Relaxed structures from a DFT study of an SnS-type monolayer of SnGeSeTe (Ge and Se above, Sn and Te below)

They can include metastable forms, forms that only their symmetry keeps from distorting, and reference structures, such as a clean host or a free molecule. Many lattices were held, and may come from another functional.

A free-standing sheet (1 Ge, 1 Se, 1 Sn and 1 Te atoms), relaxed in r2SCAN+rVV10 with the lattice free:
4
Lattice="4.7942 0 0 0 4.1156 0 0 0 17" pbc="T T F"
Sn 2.721 2.058 7.144
Te 0.038 0 7.182
Se 2.287 2.058 9.797
Ge 0.621 0 9.853

A free-standing sheet (1 Ge, 1 Se, 1 Sn and 1 Te atoms), relaxed in r2SCAN+rVV10:
4
Lattice="4.7942 0 0 0 4.1156 0 0 0 17" pbc="T T F"
Te 0.218 0 7.091
Sn 2.615 2.058 7.258
Ge 0.218 0 9.75
Se 2.615 2.058 9.883

A free-standing sheet (1 Ge, 1 Se, 1 Sn and 1 Te atoms), relaxed in r2SCAN+rVV10:
4
Lattice="4.7942 0 0 0 4.1156 0 0 0 17" pbc="T T F"
Sn 2.721 2.058 7.146
Te 0.038 0 7.183
Se 2.287 2.058 9.799
Ge 0.62 0 9.854

A free-standing sheet (1 Ge, 1 Se, 1 Sn and 1 Te atoms), relaxed in r2SCAN+rVV10:
4
Lattice="4.7942 0 0 0 4.1156 0 0 0 17" pbc="T T F"
Te 1.312 0 6.69
Sn 2.94 2.058 8.009
Ge 0.077 0 9.135
Se 1.337 2.058 10.166

A free-standing sheet (1 Ge, 1 Se, 1 Sn and 1 Te atoms), relaxed in r2SCAN+rVV10 with the lattice free:
4
Lattice="4.3231 0 0 0 4.3231 0 0 0 17" pbc="T T F"
Te 0.197 0 7.056
Sn 2.358 2.162 7.265
Ge 0.197 0 9.751
Se 2.358 2.162 9.909

A free-standing sheet (1 Ge, 1 Se, 1 Sn and 1 Te atoms), relaxed in r2SCAN+rVV10 with the lattice free:
4
Lattice="4.3923 0.0299 0 0.0299 4.3923 0 0 0 17" pbc="T T F"
Te 0.156 4.32 7.113
Sn 2.427 2.229 7.203
Ge 0.433 0.235 9.802
Se 2.234 2.036 9.864

A free-standing sheet (1 Ge, 1 Se, 1 Sn and 1 Te atoms), relaxed in r2SCAN+rVV10:
4
Lattice="4.7942 0 0 0 4.1156 0 0 0 17" pbc="T T F"
Te 0.218 4.04 7.11
Sn 2.615 2.051 7.237
Ge 0.218 0.337 9.774
Se 2.615 1.804 9.861

A free-standing sheet (1 Ge, 1 Se, 1 Sn and 1 Te atoms), relaxed in r2SCAN+rVV10 while held at one point of the path of reversal:
4
Lattice="4.7942 0 0 0 4.1156 0 0 0 17" pbc="T T F"
Te 0.24 0 7.102
Sn 2.511 2.058 7.229
Ge 0.397 0 9.775
Se 2.518 2.058 9.875

A free-standing sheet (1 Ge, 1 Se, 1 Sn and 1 Te atoms), relaxed in r2SCAN+rVV10 while held at one point of the path of reversal:
4
Lattice="4.7942 0 0 0 4.1156 0 0 0 17" pbc="T T F"
Te 0.218 4.038 7.143
Sn 2.614 2.053 7.276
Ge 0.218 0.337 9.807
Se 2.615 1.802 9.899

A free-standing sheet (1 Ge, 1 Se, 1 Sn and 1 Te atoms), relaxed in r2SCAN with the lattice free:
4
Lattice="4.9475 0 0 0 4.091 0 0 0 17" pbc="T T F"
Sn 2.852 2.046 7.13
Te 0.008 0 7.219
Se 2.326 2.046 9.774
Ge 0.661 0 9.876

A free-standing sheet (1 Ge, 1 Se, 1 Sn and 1 Te atoms), relaxed in r2SCAN:
4
Lattice="4.9475 0 0 0 4.091 0 0 0 17" pbc="T T F"
Te 0.225 0 7.096
Sn 2.699 2.046 7.266
Ge 0.225 0 9.745
Se 2.699 2.046 9.88

A free-standing sheet (1 Ge, 1 Se, 1 Sn and 1 Te atoms), relaxed in r2SCAN:
4
Lattice="4.9475 0 0 0 4.091 0 0 0 17" pbc="T T F"
Sn 2.851 2.046 7.127
Te 0.008 0 7.216
Se 2.326 2.046 9.771
Ge 0.662 0 9.873

A free-standing sheet (1 Ge, 1 Se, 1 Sn and 1 Te atoms), relaxed in r2SCAN:
4
Lattice="4.9475 0 0 0 4.091 0 0 0 17" pbc="T T F"
Te 1.373 0 6.697
Sn 3.01 2.046 8.027
Ge 0.097 0 9.119
Se 1.367 2.046 10.157

A free-standing sheet (1 Ge, 1 Se, 1 Sn and 1 Te atoms), relaxed in r2SCAN with the lattice free:
4
Lattice="4.3439 0 0 0 4.3439 0 0 0 17" pbc="T T F"
Te 0.197 0 7.063
Sn 2.369 2.172 7.262
Ge 0.197 0 9.756
Se 2.369 2.172 9.907

A free-standing sheet (1 Ge, 1 Se, 1 Sn and 1 Te atoms), relaxed in r2SCAN with the lattice free:
4
Lattice="4.4211 0.0321 0 0.0321 4.4211 0 0 0 17" pbc="T T F"
Te 0.155 4.344 7.122
Sn 2.449 2.25 7.199
Ge 0.444 0.245 9.807
Se 2.241 2.041 9.859

A free-standing sheet (1 Ge, 1 Se, 1 Sn and 1 Te atoms), relaxed in r2SCAN:
4
Lattice="4.9475 0 0 0 4.091 0 0 0 17" pbc="T T F"
Te 0.225 4.015 7.123
Sn 2.699 2.037 7.245
Ge 0.225 0.372 9.765
Se 2.699 1.757 9.854

A free-standing sheet (1 Ge, 1 Se, 1 Sn and 1 Te atoms), relaxed in r2SCAN while held at one point of the path of reversal:
4
Lattice="4.9475 0 0 0 4.091 0 0 0 17" pbc="T T F"
Te 0.311 0 7.114
Sn 2.448 2.046 7.206
Ge 0.48 0 9.797
Se 2.608 2.046 9.87

A free-standing sheet (1 Ge, 1 Se, 1 Sn and 1 Te atoms), relaxed in r2SCAN while held at one point of the path of reversal:
4
Lattice="4.9475 0 0 0 4.091 0 0 0 17" pbc="T T F"
Te 0.281 0.046 7.165
Sn 2.48 2.065 7.227
Ge 0.465 3.789 9.833
Se 2.621 2.282 9.878

A free-standing sheet (1 Ge, 1 Se, 1 Sn and 1 Te atoms), relaxed in r2SCAN:
4
Lattice="4.9475 0 0 0 4.091 0 0 0 17" pbc="T T F"
Sn 2.547 2.046 7.126
Te 0.443 0 7.217
Se 3.07 2.046 9.77
Ge 4.733 0 9.874

A free-standing sheet (1 Ge, 1 Se, 1 Sn and 1 Te atoms), relaxed in PBEsol with the lattice free:
4
Lattice="4.526 0 0 0 4.1757 0 0 0 17" pbc="T T F"
Te 0.105 0 7.079
Sn 2.498 2.088 7.241
Ge 0.535 0 9.781
Se 2.212 2.088 9.899

A free-standing sheet (1 Ge, 1 Se, 1 Sn and 1 Te atoms), relaxed in PBEsol:
4
Lattice="4.526 0 0 0 4.1757 0 0 0 17" pbc="T T F"
Te 0.206 0 7.058
Sn 2.469 2.088 7.301
Ge 0.206 0 9.746
Se 2.469 2.088 9.938

A free-standing sheet (1 Ge, 1 Se, 1 Sn and 1 Te atoms), relaxed in PBEsol:
4
Lattice="4.526 0 0 0 4.1757 0 0 0 17" pbc="T T F"
Te 0.104 0 7.091
Sn 2.497 2.088 7.251
Ge 0.535 0 9.793
Se 2.213 2.088 9.909

A free-standing sheet (1 Ge, 1 Se, 1 Sn and 1 Te atoms), relaxed in PBEsol:
4
Lattice="4.526 0 0 0 4.1757 0 0 0 17" pbc="T T F"
Te 1.199 0 6.678
Sn 2.815 2.088 7.963
Ge 0.053 0 9.177
Se 1.282 2.088 10.181

A free-standing sheet (1 Ge, 1 Se, 1 Sn and 1 Te atoms), relaxed in PBEsol with the lattice free:
4
Lattice="4.2736 0 0 0 4.2736 0 0 0 17" pbc="T T F"
Te 0.194 0 7.034
Sn 2.331 2.137 7.312
Ge 0.194 0 9.742
Se 2.331 2.137 9.955

A free-standing sheet (1 Ge, 1 Se, 1 Sn and 1 Te atoms), relaxed in PBEsol with the lattice free:
4
Lattice="4.3283 0.0312 0 0.0312 4.3283 0 0 0 17" pbc="T T F"
Te 0.173 4.275 7.072
Sn 2.384 2.188 7.268
Ge 0.397 0.202 9.777
Se 2.223 2.028 9.927

A free-standing sheet (1 Ge, 1 Se, 1 Sn and 1 Te atoms), relaxed in PBEsol:
4
Lattice="4.526 0 0 0 4.1757 0 0 0 17" pbc="T T F"
Te 0.206 4.113 7.067
Sn 2.469 2.085 7.284
Ge 0.206 0.281 9.766
Se 2.469 1.873 9.928

A free-standing sheet (1 Ge, 1 Se, 1 Sn and 1 Te atoms), relaxed in PBEsol while held at one point of the path of reversal:
4
Lattice="4.526 0 0 0 4.1757 0 0 0 17" pbc="T T F"
Te 0.183 0 7.066
Sn 2.507 2.088 7.286
Ge 0.349 0 9.761
Se 2.31 2.088 9.931

A free-standing sheet (1 Ge, 1 Se, 1 Sn and 1 Te atoms), relaxed in PBEsol while held at one point of the path of reversal:
4
Lattice="4.526 0 0 0 4.1757 0 0 0 17" pbc="T T F"
Te 0.173 0.046 7.096
Sn 2.498 2.088 7.297
Ge 0.356 3.994 9.792
Se 2.322 2.224 9.948

A free-standing sheet (1 Ge, 1 Se, 1 Sn and 1 Te atoms), relaxed in PBEsol:
4
Lattice="4.526 0 0 0 4.1757 0 0 0 17" pbc="T T F"
Te 0.307 0 7.09
Sn 2.44 2.088 7.252
Ge 4.403 0 9.792
Se 2.726 2.088 9.91

A free-standing sheet (1 Ge, 1 Se, 1 Sn and 1 Te atoms), relaxed in LDA with the lattice free:
4
Lattice="4.4672 0 0 0 4.1465 0 0 0 17" pbc="T T F"
Te 0.105 0 7.088
Sn 2.466 2.073 7.245
Ge 0.518 0 9.778
Se 2.191 2.073 9.889

A free-standing sheet (1 Ge, 1 Se, 1 Sn and 1 Te atoms), relaxed in LDA:
4
Lattice="4.4672 0 0 0 4.1465 0 0 0 17" pbc="T T F"
Te 0.203 0 7.07
Sn 2.437 2.073 7.302
Ge 0.203 0 9.747
Se 2.437 2.073 9.927

A free-standing sheet (1 Ge, 1 Se, 1 Sn and 1 Te atoms), relaxed in LDA:
4
Lattice="4.4672 0 0 0 4.1465 0 0 0 17" pbc="T T F"
Te 0.105 0 7.1
Sn 2.465 2.073 7.256
Ge 0.518 0 9.79
Se 2.192 2.073 9.9

A free-standing sheet (1 Ge, 1 Se, 1 Sn and 1 Te atoms), relaxed in LDA:
4
Lattice="4.4672 0 0 0 4.1465 0 0 0 17" pbc="T T F"
Te 1.174 0 6.693
Sn 2.791 2.073 7.955
Ge 0.04 0 9.185
Se 1.274 2.073 10.167

A free-standing sheet (1 Ge, 1 Se, 1 Sn and 1 Te atoms), relaxed in LDA with the lattice free:
4
Lattice="4.2376 0 0 0 4.2376 0 0 0 17" pbc="T T F"
Te 0.193 0 7.046
Sn 2.311 2.119 7.314
Ge 0.193 0 9.743
Se 2.311 2.119 9.943

A free-standing sheet (1 Ge, 1 Se, 1 Sn and 1 Te atoms), relaxed in LDA with the lattice free:
4
Lattice="4.2867 0.0288 0 0.0288 4.2867 0 0 0 17" pbc="T T F"
Te 0.169 4.234 7.083
Sn 2.362 2.168 7.272
Ge 0.386 0.193 9.775
Se 2.206 2.013 9.917

A free-standing sheet (1 Ge, 1 Se, 1 Sn and 1 Te atoms), relaxed in LDA:
4
Lattice="4.4672 0 0 0 4.1465 0 0 0 17" pbc="T T F"
Te 0.203 4.083 7.075
Sn 2.437 2.074 7.289
Ge 0.203 0.266 9.765
Se 2.437 1.871 9.918

A free-standing sheet (1 Ge, 1 Se, 1 Sn and 1 Te atoms), relaxed in LDA while held at one point of the path of reversal:
4
Lattice="4.4672 0 0 0 4.1465 0 0 0 17" pbc="T T F"
Te 0.178 0 7.077
Sn 2.477 2.073 7.288
Ge 0.345 0 9.761
Se 2.28 2.073 9.92

A free-standing sheet (1 Ge, 1 Se, 1 Sn and 1 Te atoms), relaxed in LDA while held at one point of the path of reversal:
4
Lattice="4.4672 0 0 0 4.1465 0 0 0 17" pbc="T T F"
Te 0.168 0.043 7.106
Sn 2.467 2.071 7.301
Ge 0.352 3.982 9.79
Se 2.292 2.198 9.938

A free-standing sheet (1 Ge, 1 Se, 1 Sn and 1 Te atoms), relaxed in LDA:
4
Lattice="4.4672 0 0 0 4.1465 0 0 0 17" pbc="T T F"
Te 0.301 0 7.099
Sn 2.408 2.073 7.257
Ge 4.355 0 9.789
Se 2.683 2.073 9.901

A free-standing sheet (4 Ge, 4 Se, 4 Sn and 4 Te atoms), loosely relaxed in r2SCAN+rVV10:
16
Lattice="9.5885 0 0 0 8.2312 0 0 0 17" pbc="T T F"
Sn 7.336 1.946 7.141
Sn 2.549 2.06 7.142
Sn 2.542 6.061 7.141
Sn 7.343 6.175 7.142
Te 0.289 4.058 7.196
Te 4.814 4.061 7.19
Te 0.02 8.177 7.19
Te 5.083 8.174 7.196
Se 2.552 1.791 9.804
Se 7.344 2.21 9.804
Se 7.347 5.907 9.804
Se 2.55 6.326 9.804
Ge 5.523 4.059 9.862
Ge 9.164 4.057 9.867
Ge 0.728 8.175 9.861
Ge 4.369 8.173 9.868

A free-standing sheet (4 Ge, 4 Se, 4 Sn and 4 Te atoms), loosely relaxed in r2SCAN+rVV10:
16
Lattice="9.5885 0 0 0 8.2312 0 0 0 17" pbc="T T F"
Te 0.001 0.02 7.045
Te 4.794 0.131 7.031
Te 4.796 4.136 7.047
Te -0.001 4.247 7.03
Sn 2.524 2.135 7.152
Sn 7.318 6.251 7.152
Sn 7.445 2.133 7.258
Sn 2.651 6.249 7.259
Ge 0.104 0.384 9.77
Se 2.016 2.141 9.804
Ge 0.103 3.9 9.755
Ge 4.898 4.5 9.772
Se 6.81 6.257 9.805
Ge 4.897 8.016 9.756
Se 7.788 2.142 9.943
Se 2.994 6.258 9.944
